transition-state theory on rev-vdW-DF2//r2SCAN+rVV10 run on clean Si(001)-2×1, strained by +1.5% in its plane, reaction AsH3(g) → AsH2* + H* (dissociative adsorption) at the two atoms of one dimer (bare Si and bare Si), 2.44 nm² cell (remark: r2SCAN+rVV10 missed its lab check on barriers) finished: base-10 logarithm of the per-site rate (s⁻¹, per free site) of barrier crossing from the gas at 1 Torr and 400 °C = 4.5, base-10 logarithm of the per-site rate (s⁻¹, per free site) of barrier crossing from the gas at 1 Torr and 600 °C = 4.1, base-10 logarithm of the per-site rate (s⁻¹, per free site) of barrier crossing from the gas at 1 Torr and 800 °C = 3.9, base-10 logarithm of the per-site rate (s⁻¹, per free site) of barrier crossing from the gas at 1 Torr and 1000 °C = 3.7, lg(k/s⁻¹), adsorbed state → TS, at 400 °C = 9.2, lg(k/s⁻¹), adsorbed state → TS, at 600 °C = 10.0
transition-state theory on rev-vdW-DF2//r2SCAN+rVV10 run on β-Si3N4(0001) passivated by 6.0 NH2 and 6.0 NH per nm², etch step (*N)2(*NH)SiF + H2(g) → (*N)2SiHF···*NH2 (H2 adding across the Si-N back bond (to *NH)), 1.50 nm² cell (remark: r2SCAN+rVV10 missed its lab check on barriers) finished: log10 of the rate per empty site in s⁻¹ for gas-phase reactant at 1 Torr crossing the barrier at 25 °C = -40.7, log10 of the rate per empty site in s⁻¹ for gas-phase reactant at 1 Torr crossing the barrier at 250 °C = -21.6, log10 of the rate per empty site in s⁻¹ for gas-phase reactant at 1 Torr crossing the barrier at 600 °C = -11.5
transition-state theory on HSE06-D3(BJ)//r2SCAN+rVV10 run on amorphous SiO2 with an areal fluorine density of 4.1 atoms/nm², etch step (*O)SiF3 + HF(g) → *OH + SiF4(g) (HF breaking the last Si-O back bond; once the site has reacted with 1 HF), at the Si that starts bonded to F at 1.56, F at 1.57, F at 1.57 and O at 1.61 Å, whose 1.61 Å bond breaks, 1.45 nm² cell (remark: r2SCAN+rVV10 missed its lab check on barriers; one patch of a glass that a learned potential made; one site of one small amorphous model; the surface is metastable, as it has a lower form) finished: log10 reaction rate (s⁻¹ per free site, from gas, 1 Torr, 25 °C) = -12.1, log10 reaction rate (s⁻¹ per free site, from gas, 1 Torr, 250 °C) = -5.9, log10 reaction rate (s⁻¹ per free site, from gas, 1 Torr, 600 °C) = -2.5, log₁₀[k(25 °C)/s⁻¹] for reaction from the adsorbed complex = -5.7, log₁₀[k(250 °C)/s⁻¹] for reaction from the adsorbed complex = 1.6
transition-state theory on RPBE//r2SCAN+rVV10 run on H-terminated Ge(110) except at the reaction site, reaction SiCl4(g) → SiCl3* + Cl* (dissociative adsorption) at two bonded surface atoms (bare Ge and bare Ge), 1.36 nm² cell (remark: r2SCAN+rVV10 missed its lab check on barriers) finished: base-10 logarithm of the per-site rate (s⁻¹, per free site) of barrier crossing from the gas at 1 Torr and 300 °C = -9.4, base-10 logarithm of the per-site rate (s⁻¹, per free site) of barrier crossing from the gas at 1 Torr and 400 °C = -7.8, base-10 logarithm of the per-site rate (s⁻¹, per free site) of barrier crossing from the gas at 1 Torr and 500 °C = -6.6